First-principles data

According to r2SCAN, LiMnAlSb$_{2}$ (#115) has a magnetic moment of 0.00 μB/atom.
At the r²SCAN+U level, BaTmFe$_{4}$O$_{7}$ (#5) (remark: 4f moments left out) shows a magnetic moment of 0.00 μB/atom.
At the r²SCAN+D4 level, Th$_{2}$RhAuBi$_{2}$ (#115) shows a magnetic moment of 0.00 μB/atom.
At the r2SCAN level, LaAs2 (C2/m) shows a magnetic moment of 0.00 μB/atom.
At the r2SCAN level, LuNiGe$_{3}$ (#65) shows a magnetic moment of 0.00 μB/atom.
According to PBE, Na2SO4 (Fd-3m) has a magnetic moment of 0.00 μB/atom.
According to r2SCAN, Na2CdIrO4 (C2/m) has a magnetic moment of 0.12 μB/atom.
At the r2SCAN level, CuTcF$_{6}$ (#2) shows a magnetic moment of 0.00 μB/atom.